DFT results

compound  system  theory  remark  result
bare TiN (100) substrate  C atom (in C5H9O2; bonded to 2 O and C) of reacted tBuCOOH (split into C5H9O2 (on Ti) and H (on Ti)), surface coverage 0.86 nm⁻²  PBEsol ΔSCF on r²SCAN+rVV10 geometries  not checked against measurements; other products may be lower  core-level C 1s binding-energy shift (relative to C bonded to 2 O and C in gaseous tBuCOOH, after adding the adsorbate-free surface's work function) -4.24 eV
bare W(110)  C atom (in C2H5; bonded to 2 H and C, and to 3 W of the surface) of reacted GaEt3 (split into C4H10Ga (on W) and C2H5 (on W)), coverage 0.88 per nm²  r²SCAN ΔSCF on r²SCAN+rVV10 geometries  not checked against measurements; other products may be lower  core-level C 1s binding-energy shift (relative to C bonded to 2 H, C and Ga in gaseous GaEt3, after adding the adsorbate-free surface's work function) 0.42 eV; initial-state part of the C 1s shift (relative to C bonded to 2 H, C and Ga in gaseous GaEt3, after adding the adsorbate-free surface's work function) 3.36 eV; final-state (screening) part of the C 1s shift (relative to C bonded to 2 H, C and Ga in gaseous GaEt3, after adding the adsorbate-free surface's work function) -2.94 eV
bare Rh(111)  C atom (bonded to H and 2 C, and to Rh of the surface; one of 2 alike) of intact adsorbed MgCp2, coverage 1.01 per nm²  r²SCAN ΔSCF on r²SCAN+rVV10 geometries  not checked against measurements; partly dissociated, with a bond stretched by over 18%; at best metastable, as a reacted form is lower  core-level C 1s binding-energy shift (relative to C bonded to H, 2 C and Mg in gaseous MgCp2, after adding the adsorbate-free surface's work function) -0.88 eV; initial-state part of the C 1s shift (relative to C bonded to H, 2 C and Mg in gaseous MgCp2, after adding the adsorbate-free surface's work function) 1.83 eV; final-state (screening) part of the C 1s shift (relative to C bonded to H, 2 C and Mg in gaseous MgCp2, after adding the adsorbate-free surface's work function) -2.71 eV
bare RuAl (110) substrate  C atom (bonded to O and Cr, and to 2 Ru and Al of the surface; one of 4 alike) of intact adsorbed Cr(CO)6, surface coverage 1.00 nm⁻²  r²SCAN ΔSCF on r²SCAN+rVV10 geometries  not checked against measurements; at best metastable, as a reacted form is lower  ΔBE(C 1s) vs. C bonded to O and Cr in Cr(CO)6(g), bare-surface work function added -3.58 eV; initial-state part of the C 1s shift (relative to C bonded to O and Cr in gaseous Cr(CO)6, after adding the adsorbate-free surface's work function) -0.33 eV; final-state (screening) part of the C 1s shift (relative to C bonded to O and Cr in gaseous Cr(CO)6, after adding the adsorbate-free surface's work function) -3.25 eV
bare Al(111)  C atom (bonded to 3 H and Si; one of 3 alike) of intact adsorbed SiMe3(NMe2), coverage 0.91 per nm²  PBEsol ΔSCF on r²SCAN+rVV10 geometries  not checked against measurements; the hole is probably overscreened in this small cell  C 1s core-electron binding energy shift (ΔCEBE) from C with 3 H and one Si as bonded neighbours in an isolated DMATMS molecule, adsorbate-free work function added -0.61 eV
(2×2)-O/Ru(0001) (0.25 ML, hcp hollow)  C atom (in C9H15Pt; bonded to 3 C and Pt, and to Ru of the surface) of the adsorbed product of the step Pt(MeCp)Me3 → C9H15Pt* + H* (Pt(MeCp)Me3 dissociates at a C-H bond of the ring's methyl), surface coverage 0.99 nm⁻²  PBEsol ΔSCF on r²SCAN+rVV10 geometries  not checked against measurements; the product may have lower forms  core-level C 1s binding-energy shift (relative to C bonded to 3 C and Pt in gaseous Pt(MeCp)Me3, after adding the adsorbate-free surface's work function) -0.45 eV
surface-hydroxylated anatase TiO2(001) (4.7 OH_t/nm²)  C atom (in C2H6In; bonded to 3 H and In; one of 2 alike) of the adsorbed product of the step O-H* + InMe3 → O-InMe2* + CH4, surface coverage 0.78 nm⁻²  HSE06 ΔSCF on r²SCAN+rVV10 geometries  not checked against measurements; the real surface's full reconstruction is left out; the product may have lower forms  ΔBE(C 1s) vs. C bonded to 3 H and In in InMe3(g) -0.50 eV
α-cristobalite SiO2(101) with 4.9 single silanols per nm²  C atom (in C16H41N4Nb; bonded to 2 H, N and C; C-N 1.50 Å, C-C 1.51 Å) of reacted Nb(NtBu)(NEt2)3 (turned into C16H41N4Nb (with H2 from the slab, on O)), coverage 0.61 per nm²  HSE06 ΔSCF on r²SCAN+rVV10 geometries  not checked against measurements; other products may be lower  core-level C 1s binding-energy shift (relative to C bonded to 2 H, N and C in gaseous Nb(NtBu)(NEt2)3) 0.00 eV